DFT results

HSEsol predicts that a 2D form of AlAsSSi (No. 156) (2 ML) has a mean electron mass of 0.64 m_e. HSE gives C2Cu2N2SSe (No. 6) a mean electron mass of 0.49 m_e.